DFT results

Formula	Symmetry	Method	Bulk modulus B$_0$ [GPa]
PbSnO3	R3c	r²SCAN	136
MoPt$_2$Ag	P4/mmm, no. 123	PET-MAD-S 1.6 (machine-learned potential)	160
Fe$_8$Pt$_2$NiPd	C2/m, no. 12	PET-OMat-S (machine-learned potential)	155
Mn$_2$Pt$_{10}$AsP	I4/mmm, no. 139	SevenNet-l3i5 (machine-learned potential)	178
ordered ScTe$_{0.375}$Se$_{0.625}$	Imm2, no. 44	PET-MAD-S 1.6 (machine-learned potential)	78
Ti$_3$W$_4$	R$\bar{3}$m, no. 166	PET-OMAD-S (machine-learned potential)	197
TaPt4	I4/m	EAM (force field)	206
Ir$_2$Rh$_3$Pt$_2$	C2/m, no. 12	PBEsol	320
BaGa$_3$	P6$_3$/mmc, no. 194	PBEsol	40
Pt$_6$Al$_5$In$_3$Si	R3, no. 146	MACE-MPA-0 (machine-learned potential)	136
NaAg$_3$ZrSe$_4$	P$\bar{4}$3m, no. 215	GAM	21
La2YSn	P4/mmm	PET-OMat-S (machine-learned potential)	43